Task: estimate the r²SCAN result for Hf5Ti5Si6 in Amm2.
Answer: mean Bader basin volume (Hf) 16.3 Å³, mean Bader basin volume (Ti) 10.9 Å³ and mean Bader basin volume (Si) 21.8 Å³

Task: estimate the r²SCAN result for tetragonal Rh2Pt9Zn in P4/mmm.
Answer: sizes of spin moments (with spin-orbit coupling, Rh) 0.00 μB

Q: What does r2SCAN+U+rVV10 give for monoclinic CsTlMnCl4 in P21/m?
A: The nearest neighbours (Mn–Cl) is 2.33 Å, the nearest neighbours (Tl–Cl) is 3.14 Å and the nearest neighbours (Cs–Cl) is 3.37 Å.

Q: What does r2SCAN+rVV10 shifted to the HSE06 gap give for triclinic C6H6BrCdNO3 in P-1?
A: The refractive index at long wavelengths is 1.74, the electronic permittivity is 3.02, the refractive index at 589 nm is 1.77, the birefringence at long wavelengths is 0.251, the birefringence at 589 nm is 0.278 and the Abbe number is 30.

Q: What does r²SCAN give for orthorhombic Ba6Zn5Ga in Cmmm?
A: The daylight through a 10 nm film is 34 %, the width of hyperbolic range is 0.00 eV and the mean interband ε2 from 800 to 2500 nm is 26.

Task: estimate the r²SCAN result for orthorhombic Nb12RhAu3 in Pmmm.
Answer: states at Fermi level with spin-orbit coupling 1.30 per eV per atom

Task: estimate the HSE result for orthorhombic MgAlF5 in P212121.
Answer: theoretical least direct gap 9.74 eV and theoretical band gap with spin-orbit coupling 9.74 eV

Task: estimate the r2SCAN+U shifted to the HSE06 gap result for monoclinic MnFe3(PO4)4 in Pc.
Answer: refractive index at 589 nm (at 31° from c) 1.87, refractive index at 589 nm (at 20° from a) 1.88 and refractive index at 589 nm (along b) 1.93

Q: What does r²SCAN give for orthorhombic Ca12MgZn5 in Immm?
A: The resistivity times mean free path along worst axis is 29.3 ×10⁻¹⁶ Ω m².

Q: What does r²SCAN give for rhombohedral Li7AmO6 in R3?
A: The effective density of valence states at 300 K is 1.5e+21 per cm³, the distance to the next valence band of its spin is 0.00 eV and the distance to the valence top of the other spin is 0.90 eV.

Q: What does r²SCAN give for orthorhombic VPd4Au in Pmmm?
A: The log moment slope with log volume is 2.29 and the hydrostatic bulk modulus is 177 GPa.

Task: estimate the r²SCAN result for rhombohedral Ba3Rh7In2 in R-3m.
Answer: reflectance (450 nm) 50 %, reflectance (550 nm) 57 %, reflectance (633 nm) 60 % and reflectance (650 nm) 60 %

Task: estimate the r²SCAN result for orthorhombic Y2IrSn4 in Amm2.
Answer: volume 24.9 Å³ per atom

Q: What does r2SCAN+U give for orthorhombic SrYCr2O8 in F222?
A: The volume is 14.0 Å³ per atom.

Task: estimate the r²SCAN result for PdPt6In in P4/mmm.
Answer: interband ε2 (3 eV) 12 and interband ε2 (5 eV) 4.9

Task: estimate the r²SCAN result for tetragonal SrRh4P2 in P42/mnm.
Answer: reflectance (450 nm) 59 %, reflectance (550 nm) 63 %, reflectance (633 nm) 64 % and reflectance (650 nm) 64 %